Computed values

cubic Zn4SeS3 (space group #215), gold in an interstitial position, chemically ordered alloy
functional: r²SCAN
Bader charge of the Au atom in charge state +1: 0.03 e
Bader charge of the Au atom in charge state -1: -0.50 e

cubic MgZn3Se4 (space group #215), gold-on-zinc substitution, chemically ordered alloy
functional: r²SCAN
Bader charge of the Au atom in charge state -1: -0.01 e

fluorite CaF2, gold-on-calcium substitution
functional: r²SCAN
remark: this charge state isn't settled
Bader charge of the Au atom in charge state +2: 1.90 e
Bader charge of the Au atom in charge state +1: 1.61 e

sinoite (Si2ON2), gold in an interstitial position
functional: r²SCAN
remark: this charge state isn't settled
Bader charge of the Au atom in charge state -3: -0.72 e

cubic GaAl3P4 (space group #215), gold-on-aluminum substitution, chemically ordered alloy
functional: r²SCAN
Bader charge of the Au atom in charge state +1: -0.10 e
Bader charge of the Au atom in charge state -1: -0.18 e
Bader charge of the Au atom in charge state -2: -0.26 e

Mg3CdTe4 (space group P-43m), Au on Cd's site, an ordered alloy
functional: r2SCAN+rVV10
Bader charge of the Au atom in charge state -1: -0.22 e

cubic Ga7AlAs8 (space group #216), gold-on-aluminum substitution, chemically ordered alloy
functional: r²SCAN
remark: this charge state isn't settled
Bader charge of the Au atom in charge state 0: -0.24 e